Q: What does r2SCAN meta-GGA give for Pd₄Cu₃As (I4/mmm)?
A: The ħω_p (intraband, unscreened) is 5.15 eV, the smallest principal Drude plasma energy ħω_p is 4.53 eV, the plasmonic FOM (−Re ε/Im ε) at 633 nm is 0.36, the solar absorptance at zero transmittance is 37 %, the luminous transmittance of a 10 nm thick film is 25 % and the width of the photon-energy range with hyperbolic dispersion is 0.00 eV.

Q: What does r2SCAN meta-GGA give for IrAl₆Si₂ (P-62m)?
A: The ħω_p (intraband, unscreened) is 5.24 eV, the smallest principal Drude plasma energy ħω_p is 4.26 eV, the energy of the lowest-lying plasmon is 18.19 eV, the solar absorptance at zero transmittance is 38 %, the luminous transmittance of a 10 nm thick film is 9 % and the width of the photon-energy range with hyperbolic dispersion is 0.00 eV.

Q: What does r2SCAN meta-GGA give for SrCa2Ir (Cmcm)?
A: The ħω_p (intraband, unscreened) is 2.85 eV, the smallest principal Drude plasma energy ħω_p is 2.66 eV, the energy of the lowest-lying plasmon is 6.14 eV, the plasmonic FOM (−Re ε/Im ε) at 633 nm is 0.09, the solar absorptance at zero transmittance is 48 % and the luminous transmittance of a 10 nm thick film is 35 %.

Q: What does r2SCAN meta-GGA give for Sc₂PdPt₃Si₄ (P-4m2)?
A: The ħω_p (intraband, unscreened) is 4.62 eV, the smallest principal Drude plasma energy ħω_p is 4.34 eV, the energy of the lowest-lying plasmon is 19.06 eV, the solar absorptance at zero transmittance is 45 %, the luminous transmittance of a 10 nm thick film is 33 % and the width of the photon-energy range with hyperbolic dispersion is 0.00 eV.

Q: What does r2SCAN meta-GGA give for Dy₃Zn₁₁ (Immm)?
A: The ħω_p (intraband, unscreened) is 4.25 eV, the smallest principal Drude plasma energy ħω_p is 3.57 eV, the energy of the lowest-lying plasmon is 13.45 eV, the plasmonic FOM (−Re ε/Im ε) at 633 nm is 0.45, the solar absorptance at zero transmittance is 36 % and the luminous transmittance of a 10 nm thick film is 23 %.

Task: estimate the r2SCAN meta-GGA result for Nb₂Co₂Ga (P4/mbm).
Answer: ħω_p (intraband, unscreened) 2.53 eV, smallest principal Drude plasma energy ħω_p 2.25 eV, energy of the lowest-lying plasmon 18.03 eV, solar absorptance at zero transmittance 41 %, luminous transmittance of a 10 nm thick film 13 % and width of the photon-energy range with hyperbolic dispersion 0.00 eV

Task: estimate the r2SCAN meta-GGA result for Ba2RhAgGa (P4/nmm).
Answer: ħω_p (intraband, unscreened) 2.33 eV, smallest principal Drude plasma energy ħω_p 1.73 eV, energy of the lowest-lying plasmon 8.81 eV, plasmonic FOM (−Re ε/Im ε) at 633 nm 0.30, solar absorptance at zero transmittance 48 % and luminous transmittance of a 10 nm thick film 46 %

Q: What does r2SCAN meta-GGA give for Mg₄Sn₅ (I4/mmm)?
A: The ħω_p (intraband, unscreened) is 7.05 eV, the smallest principal Drude plasma energy ħω_p is 6.69 eV, the energy of the lowest-lying plasmon is 12.81 eV, the plasmonic FOM (−Re ε/Im ε) at 633 nm is 1.9, the solar absorptance at zero transmittance is 14 % and the luminous transmittance of a 10 nm thick film is 16 %.

Q: What does r2SCAN meta-GGA give for Hf₅ZrN₅ (C2/m)?
A: The ħω_p (intraband, unscreened) is 4.13 eV, the smallest principal Drude plasma energy ħω_p is 3.79 eV, the energy of the lowest-lying plasmon is 19.01 eV, the plasmonic FOM (−Re ε/Im ε) at 633 nm is 0.52, the solar absorptance at zero transmittance is 35 % and the luminous transmittance of a 10 nm thick film is 29 %.

Q: What does r2SCAN meta-GGA give for ZrRuPtIn (F-43m)?
A: The ħω_p (intraband, unscreened) is 3.74 eV, the energy of the lowest-lying plasmon is 13.80 eV, the solar absorptance at zero transmittance is 50 %, the luminous transmittance of a 10 nm thick film is 23 % and the ⟨ε2^inter⟩ (800–2500 nm) is 20.

Task: estimate the r2SCAN meta-GGA result for MgPd₆In₈ (R-3).
Answer: ħω_p (intraband, unscreened) 5.24 eV, smallest principal Drude plasma energy ħω_p 4.74 eV, energy of the lowest-lying plasmon 12.12 eV, plasmonic FOM (−Re ε/Im ε) at 633 nm 0.06, solar absorptance at zero transmittance 38 % and luminous transmittance of a 10 nm thick film 24 %

Q: What does r2SCAN+rVV10 give for Zn₂AlTe₄ (P-42m)?
A: The ħω_p (intraband, unscreened) is 2.74 eV, the smallest principal Drude plasma energy ħω_p is 2.53 eV, the energy of the lowest-lying plasmon is 1.52 eV, the above-plasmon transparency window width is 0.00 eV, the solar absorptance at zero transmittance is 72 % and the luminous transmittance of a 10 nm thick film is 89 %.

Q: What does r2SCAN meta-GGA give for Ni₄As (I4/m)?
A: The ħω_p (intraband, unscreened) is 4.78 eV, the smallest principal Drude plasma energy ħω_p is 4.68 eV, the energy of the lowest-lying plasmon is 18.60 eV, the plasmonic FOM (−Re ε/Im ε) at 633 nm is 0.40, the solar absorptance at zero transmittance is 37 % and the luminous transmittance of a 10 nm thick film is 30 %.

Q: What does r2SCAN meta-GGA give for Hf₂ZnSi₂ (C2/m)?
A: The ħω_p (intraband, unscreened) is 2.36 eV, the smallest principal Drude plasma energy ħω_p is 2.09 eV, the energy of the lowest-lying plasmon is 18.13 eV, the solar absorptance at zero transmittance is 45 %, the luminous transmittance of a 10 nm thick film is 22 % and the width of the photon-energy range with hyperbolic dispersion is 0.00 eV.

Task: estimate the r2SCAN meta-GGA result for Pd₅SbTe (P4/mmm).
Answer: ħω_p (intraband, unscreened) 5.38 eV, smallest principal Drude plasma energy ħω_p 4.89 eV, energy of the lowest-lying plasmon 14.96 eV, plasmonic FOM (−Re ε/Im ε) at 633 nm 0.52, solar absorptance at zero transmittance 39 % and luminous transmittance of a 10 nm thick film 42 %

Task: estimate the r2SCAN meta-GGA result for Ti₂Pd₄Pt (C2/m).
Answer: ħω_p (intraband, unscreened) 3.40 eV, smallest principal Drude plasma energy ħω_p 2.90 eV, energy of the lowest-lying plasmon 9.74 eV, solar absorptance at zero transmittance 41 %, luminous transmittance of a 10 nm thick film 14 % and width of the photon-energy range with hyperbolic dispersion 0.00 eV

Q: What does r2SCAN meta-GGA give for SrIr6Ge3Si (P-6m2)?
A: The ħω_p (intraband, unscreened) is 3.45 eV, the energy of the lowest-lying plasmon is 20.23 eV, the solar absorptance at zero transmittance is 47 %, the luminous transmittance of a 10 nm thick film is 23 %, the width of the photon-energy range with hyperbolic dispersion is 0.00 eV and the ⟨ε2^inter⟩ (800–2500 nm) is 29.

Task: estimate the r2SCAN meta-GGA result for Pt₄Zn₅Ga₂ (P2/m).
Answer: ħω_p (intraband, unscreened) 5.75 eV, smallest principal Drude plasma energy ħω_p 5.56 eV, energy of the lowest-lying plasmon 13.15 eV, plasmonic FOM (−Re ε/Im ε) at 633 nm 0.73, solar absorptance at zero transmittance 36 % and luminous transmittance of a 10 nm thick film 40 %

Task: estimate the r2SCAN meta-GGA result for MgPt₆Cu (Fm-3m).
Answer: ħω_p (intraband, unscreened) 6.28 eV, energy of the lowest-lying plasmon 21.46 eV, plasmonic FOM (−Re ε/Im ε) at 633 nm 0.87, solar absorptance at zero transmittance 25 %, luminous transmittance of a 10 nm thick film 22 % and ⟨ε2^inter⟩ (800–2500 nm) 54

Task: estimate the r2SCAN meta-GGA result for Mg₄AuGa (P4/mmm).
Answer: ħω_p (intraband, unscreened) 5.90 eV, smallest principal Drude plasma energy ħω_p 5.28 eV, energy of the lowest-lying plasmon 10.84 eV, plasmonic FOM (−Re ε/Im ε) at 633 nm 1.4, solar absorptance at zero transmittance 27 % and luminous transmittance of a 10 nm thick film 43 %

Task: estimate the r2SCAN meta-GGA result for Ca₂PdCu₂ (Immm).
Answer: ħω_p (intraband, unscreened) 5.02 eV, smallest principal Drude plasma energy ħω_p 4.20 eV, energy of the lowest-lying plasmon 8.43 eV, plasmonic FOM (−Re ε/Im ε) at 633 nm 0.72, solar absorptance at zero transmittance 39 % and luminous transmittance of a 10 nm thick film 46 %

Q: What does r2SCAN meta-GGA give for LaRhIr (Imma)?
A: The ħω_p (intraband, unscreened) is 3.10 eV, the smallest principal Drude plasma energy ħω_p is 3.02 eV, the energy of the lowest-lying plasmon is 10.78 eV, the plasmonic FOM (−Re ε/Im ε) at 633 nm is 0.44, the solar absorptance at zero transmittance is 36 % and the luminous transmittance of a 10 nm thick film is 20 %.

Q: What does r2SCAN meta-GGA give for ScCoPdGa (F-43m)?
A: The ħω_p (intraband, unscreened) is 4.08 eV, the energy of the lowest-lying plasmon is 14.26 eV, the plasmonic FOM (−Re ε/Im ε) at 633 nm is 0.01, the solar absorptance at zero transmittance is 45 %, the luminous transmittance of a 10 nm thick film is 28 % and the ⟨ε2^inter⟩ (800–2500 nm) is 27.

Task: estimate the r2SCAN+rVV10 result for NbNi₂TeSe₂ (P2₁/m).
Answer: ħω_p (intraband, unscreened) 1.84 eV, smallest principal Drude plasma energy ħω_p 1.03 eV, energy of the lowest-lying plasmon 19.20 eV, solar absorptance at zero transmittance 58 %, luminous transmittance of a 10 nm thick film 29 % and width of the photon-energy range with hyperbolic dispersion 0.00 eV